[rev-vdW-DF2 on r²SCAN+rVV10 geometries] amorphous phase of Nb₂O₅, one N2 molecule, at one cell's bottleneck, in a ring of 7 Nb and 7 O atoms, centred 2 Å from the nearest atom of the undisturbed glass, closest contact N to O 2.38 Å (remark: not checked against measurements; a learned potential made the glass; bonds of the glass change; a lower path may be missing; the energy may include a settling of the glass): migration energy Em (deepest site to the peak of the lowest-barrier path across the glass) = 2.61 eV